{"compound": "SnTe₂", "space_group": "No. 166", "system": "two-dimensional (2D) nanosheet, layer number N = 1", "method": "LDA", "DOS near EF (about ±0.2 eV) [states/eV per atom]": 0.587}
{"compound": "Zr₃Sn(001) surface", "space_group": "No. 63", "system": "film thickness 10.3 Å", "method": "r2SCAN+SOC", "vacuum work function [eV]": 4.05}
{"compound": "IrPt₇", "space_group": "No. 225", "method": "r2SCAN+SOC", "DOS near EF (about ±0.4 eV) [states/eV per atom]": 1.357}
{"compound": "La3Ni4Si2", "space_group": "C2/m", "system": "(010) surface, 8.0 Å film", "method": "LDA", "DOS near EF (about ±0.2 eV) [states/eV per atom]": 0.883}
{"compound": "Hf2Te3SCl4", "space_group": "Cm", "method": "r2SCAN+D3(BJ)", "optical reflectivity at a wavelength of 589 nm [%]": 26.62, "real part of the complex refractive index at 589 nm": 3.031, "optical constant k at λ = 589 nm": 0.522, "real part of the complex refractive index at 193 nm": 1.893, "optical constant k at λ = 193 nm": 1.112}
{"compound": "Y₂PbTe₄", "space_group": "No. 12", "method": "MACE-MPA-0 (machine-learned potential)", "incompressibility [GPa]": 31}
{"compound": "Ba₂Ca₂As₂O", "space_group": "No. 139", "system": "neutral Ca-on-Ba antisite defect, 35-atom simulation cell", "method": "optB86b-vdW", "calculated width of the largest electronic gap close to EF [eV]": 0.600, "calculated E_gap (HOMO-LUMO) [eV]": 0.600}
{"compound": "UFeAs₂", "space_group": "No. 129", "method": "PBEsol+SOC", "remark": "doubtful", "DOS near EF (about ±0.2 eV) [states/eV per atom]": 1.467, "largest single-site spin moment (m_max) [μ_B]": 0.085, "largest magnitude of the atomic orbital moment μL [μ_B]": 0.119}